DFT results

monoclinic Sn$_{4}$SSe$_{3}$ (C2/m, monoclinic), uniaxially strained by -2.4% along [001]; optB86b-vdW; atomic volume: 26.2 Å³/atom
tetragonal lutetium gold phosphide LuAuP$_{2}$ (P4/nmm, tetragonal); MACE-MPA-0 (machine-learned potential) (remark: without LO-TO splitting); highest phonon wavenumber at q = 0 (without LO–TO splitting): 261 cm-1
tetragonal TiRu$_{2}$Ni intermetallic (P4/mmm, tetragonal); GGA-PBEsol; lowest ω$_{opt}$(Γ) (< 0 if imaginary): 148.7 cm-1
HfZrNi4Si4 (Cmmm); r²SCAN; cell parameter a: 5.288 angstrom; lattice parameter b: 9.617 angstrom; c-axis lattice parameter: 5.287 angstrom; calculated density: 7.620 g/cm³; mean nearest-neighbor separation: 2.375 angstrom
hexagonal manganese nickel germanide MnNiGe (P6$_{3}$/mmc, hexagonal), collinear uudd ordering; LDA (VWN); highest spin moment of any atom: 2.543 μB; relative total energy (ferromagnetic start = 0): 26.05 meV per Mn atom
Ba3Ca3CdAu4 (Cm); r²SCAN; E$_{f}$: -0.64 eV atom⁻¹
rhombohedral gadolinium yttrium phosphide GdYP$_{2}$ (R$\bar{3}$m, rhombohedral); PET-OMat-S (machine-learned potential); bulk modulus B$_{0}$: 79 GPa
PbSe2 (Pnma); r²SCAN; E$_{f}$: -0.34 eV atom⁻¹
hexagonal scandium oxide Sc$_{3}$O (P6$_{3}$22, hexagonal), (0001) plane strained biaxially by +0.5%; HSE; computed band gap: 0.00 eV
tetragonal Ir$_{2}$CuZn$_{5}$ intermetallic (I4/mmm, tetragonal); vdW-DF3-opt1; average DOS within approximately ±0.2 eV of the Fermi level: 0.381 states/eV per atom
PdPt5B2 (Immm), on the lattice of PdNi5B2; r²SCAN; mean nearest-neighbor separation: 2.097 angstrom; average distance from the Pt site to the atoms in its nearest-neighbour shell: 2.050 angstrom
HgN₃O₆Tl (R3); HSE; atomic volume: 15.3 Å³/atom